## GeSe, Al substituting for Ge in a sheet, 11.1% Al
LDA results
remark: doubtful
work function Φ: 3.8 eV

## ordered Zr0.75Ti0.25Rh (No. 123), (1 1 0) surface plane, 8.8 Å film
GGA-PBEsol results
work function Φ: 4.0 eV

## Ti2GaN MAX phase, (10-10) surface plane, 7.7 Å film
HSE results
work function Φ: 4.0 eV

## GaSnTe (No. 166), atomically thin sheet, 1 layer
r2SCAN+rVV10 results
work function Φ: 4.4 eV

## MnFeAs (No. 189), (10-10) surface plane, 5.4 Å film
HISS results
work function Φ: 4.3 eV

## HfAgZn (P4/nmm), (001) surface, 10.7 Å film
GGA-PBEsol results
work function Φ: 4.3 eV

## WN (No. 221), (1 1 0) surface plane, 3.9 Å film
HSE results
remark: doubtful
work function Φ: 3.7 eV
measured: WN (phase not stated): work function 5 eV

## Ti6RhCu (No. 139), (1 0 0) surface plane, 8.5 Å film
GGA-PBEsol results
work function Φ: 4.1 eV